DFT results

[r2SCAN+rVV10] low-cristobalite SiO2 (101) facet terminated by single silanols at 4.9/nm², C atom (in a molecule with no bond to the surface; bonded to 2 H, N and C; one of 2 alike) of intact adsorbed trimethyl(pyrrolidino)silane, adsorbate coverage of 0.61 per nm²: shortest C–H bond length = 1.09 angstrom, longest C–H bond = 1.10 angstrom, bond distance R(C–N) = 1.49 angstrom, d_C-C = 1.53 angstrom, perpendicular height above the outermost heavy atom of the adsorbate-free substrate = 2.1 angstrom
[r2SCAN+rVV10] a-HfO2 with OH coverage of 6.7 nm⁻², C atom (bonded to 3 H and O; one of 4 alike) of intact adsorbed Hf(OMe)4, adsorbate coverage of 0.84 per nm² (remark: one small patch, and a learned potential made the glass): shortest C–H bond length = 1.09 angstrom, longest C–H bond = 1.10 angstrom, bond distance R(C–O) = 1.41 angstrom, perpendicular height above the outermost heavy atom of the adsorbate-free substrate = -0.4 angstrom